Calculated properties

* SiCl4 adsorbed on an α-cristobalite SiO2(101) slab carrying 4.9 Cl per nm², coverage 0.61 per nm², intact: r2SCAN+rVV10 (remark: not checked against measurements) Ead (negative values indicate attraction to the surface) -0.32 eV
* InGaZnO4 (amorphous, low density, 5.53 g/cm³), O atom (bonded to 2 In and 2 Zn at 2.02 to 2.22 Å), defect-free, quenched sample 6: HSE06 on r2SCAN geometries (remark: such values missed their lab check; a learned potential made the glass) oxygen-17 quadrupolar coupling C_Q 1.56 MHz